| formula | symmetry | system | method | result |
|---|---|---|---|---|
| SnSeS | Imma | (110) surface, 8.0 Å film | PBE | E_vac − E_VBM 5.78 eV |
| orthorhombic AgF2 | - | 2D slab, 2 monolayers | PBE+D3(BJ) | vacuum work function 6.85 eV |